Computed values

- RuF₃ + Cl⁻ channel of DEA to gaseous RuF₃Cl: CCSD(T)//ωB97X-D3(BJ) (remark: not checked against measurements; some of this molecule's thresholds have a large triples correction; a ground state's spin is unsure) 0 K thermochemical threshold energy -1.12 eV
- BCl₂(PH₃) + Cl⁻ channel of DEA to gaseous BCl₃(PH₃): r2SCAN-D4//ωB97X-D3(BJ) (remark: not checked against measurements) 0 K thermochemical threshold energy 0.68 eV